Computed values

Q: What does HSE06 hybrid DFT give for AgMnSe2(10-10) (P-3m1) (6.5 Å film)?
A: The computed band gap is 0.00 eV.